amorphous InGaZnO_x (In/Ga/Zn molar ratio 4/1/1), In atom (bonded to 5 O; 3.92 Å from the defect) at an O vacancy holding two H (charge 0; as two H on metals; the missing O was bonded to 3 In and 1 Ga; nearest metals In at 2.2 Å, In at 2.2 Å, In at 2.2 Å, Ga at 2.3 Å and In at 3.1 Å) by LAK on r²SCAN geometries (remark: such values missed their lab check, which had only other elements; a learned potential made the glass) -> ¹¹⁵In quadrupolar coupling constant C_Q -74 MHz
layer of surface-bound SiCl on (131)-oriented C54-TiSi2 with silicon–titanium termination (unit cell with a < b < c), 1.11 nm² cell by RPBE//rev-vdW-DF2 (remark: not checked against measurements; at best metastable in rev-vdW-DF2) -> mean formation energy per adsorbate at 0.9 per nm², referenced to SiH4(g), HCl(g) and H2(g) -1.36 eV, mean formation energy per adsorbate at 10.9 per nm², referenced to SiH4(g), HCl(g) and H2(g) -0.33 eV
clean (0001) facet of Ru, reaction Hf(NMe2)4 → C8H23HfN4* + H* (by C-H scission; Hf(NMe2)4 = tetrakis(dimethylamido)hafnium) at a full inhibitor layer of methoxytrimethylsilane (bound by SiMe3(OMe) → SiC4H11O* + ½ H2; 2.5 per nm²), 1.57 nm² cell by r²SCAN+rVV10 -> reacting C–H bond distance at the saddle point 1.61 angstrom, reacting H–Ru bond distance at the saddle point 1.89 angstrom, reacting C–Ru bond distance at the saddle point 2.77 angstrom
polar orthorhombic (Pca21) HfO2 with Be on 9.38% of the cation sites and compensating vacancies on 4.69% of the O sites, stress-free, one quasi-random Hf29Be3O61 cell by DFT-HSE06 (remark: not checked against measurements; the polar phase is strongly distorted; a more distorted form of the stress-free polar phase is lower) -> a-axis lattice parameter 5.217 angstrom, unit-cell dimension along the b axis 5.051 angstrom, unit-cell edge c 5.036 angstrom
InGaZnO4 in a low-density amorphous state at 5.24 g/cm³, In atom (bonded to 5 O and 1 H; to 5 O without the defect; 2.17 Å from the defect) at an O vacancy holding two H (charge 0; as two H on metals; the missing O was bonded to 2 In and 2 Zn; nearest metals Zn at 2.1 Å, In at 2.2 Å, Zn at 2.6 Å, In at 3.2 Å and Ga at 3.4 Å) by DFT-r2SCAN (remark: not checked against measurements; a learned potential made the glass; includes a lasting rearrangement of the glass; with the core hole its sign may differ) -> In 1s binding energy shift in the initial-state approximation, relative to the In mean in the pristine film 0.27 eV, initial-state chemical shift of the In 1s XPS binding energy from the same atom's defect-free value -0.08 eV
β-silicon nitride (space group P63/m, hexagonal), boron at an interstitial site, with the pure elements as reservoirs by rev-vdW-DF2 with HSE06 band edges (remark: a lower state may be missing; the guest may have taken a host atom's site; not checked against measurements) -> formation energy ΔEf with the Fermi level at the center of the bandgap 4.49 eV, defect charge state q (EF at midgap) 1 e
cubic copper (space group Fm-3m, cubic), unsupported (110) film with a thickness of 0.76 nm, made, 6 atomic layers, with 5.5 O atoms/nm² adsorbed in an ordered layer on the top face by DFT-r2SCAN -> adsorbate height h_O measured from the film's topmost atom 0.72 angstrom, shortest O(ads)–Cu interatomic distance 1.84 angstrom
pristine α-Al2O3(0001), band of the symmetric C-H stretch of CH3 bonded to Si (3 modes per cell) at the reacting site after the step SiMe3(NMe2) → SiMe3* + NMe2*, 1.4 nm² cell by r²SCAN+rVV10 (remark: not checked against measurements; the product may have lower forms) -> out-of-plane IR intensity per cell 16 km/mol
gaseous IrCl4, name: iridium tetrachloride by ωB97M-V//ωB97X-D3(BJ) (remark: not checked against measurements) -> IP_vert 11.04 eV, AIE 9.42 eV, vertical electron affinity (VEA) 4.65 eV, EA (adiabatic) 4.83 eV, anion VDE 4.93 eV
alpha-quartz silica, hydrogen at an interstitial site, charge -1, C1 symmetry, local vibrational mode: the highest of 3, mainly a stretch of Si-H by DFT-r2SCAN -> harmonic frequency shift on replacing the defect's hydrogen with deuterium -574.3 cm^-1, harmonic H/D frequency ratio with the defect's H replaced by D 1.391, isotopic shift Δν in the harmonic approximation (³⁰Si relative to ²⁸Si at a site 1.51 Å from the H of the defect) -1.5 cm^-1
wurtzite aluminum nitride (space group P63mc, hexagonal), native nitrogen interstitial next to a native nitrogen interstitial, charge +2, atom: N with 2 N at 1.28 to 1.37 Å and 1 Al at 1.87 Å, part of the defect by DFT-r2SCAN -> QTAIM atomic charge of N in the ground state -0.40 e, change in N Bader charge relative to the perfect crystal 2.00 e
SiH3SiH2SiH2 adsorbate on Mo5Si3(110), Si-terminated by rev-vdW-DF2 (remark: this method missed its lab check; a bond is so stretched that an adsorbate may be little more than its pieces; some starts fell apart, so it may be short-lived) -> E_form using SiH4 gas and H2 gas as references -1.75 eV